Q: What does r2SCAN+U+rVV10 give for Rb2CoBr5 (Pmmm, #47)?
A: The Co–Br nearest-neighbor distance is 2.49 Å and the Rb–Br nearest-neighbor distance is 3.53 Å.

Task: estimate the r²SCAN result for FeNiP (P4/nmm, #129).
Answer: Fe–P nearest-neighbor distance 2.20 Å and Ni–P nearest-neighbor distance 2.26 Å

Task: estimate the r2SCAN+U result for CsBaPuO4 (I4mm, #107).
Answer: Pu–O nearest-neighbor distance 1.99 Å, Ba–O nearest-neighbor distance 2.80 Å and Cs–O nearest-neighbor distance 2.81 Å

Q: What does r²SCAN give for Y3AgGa3Ge2 (P-62m, #189)?
A: The Ag–Ga nearest-neighbor distance is 2.73 Å, the Ga–Ge nearest-neighbor distance is 2.73 Å and the Y–Ag nearest-neighbor distance is 2.91 Å.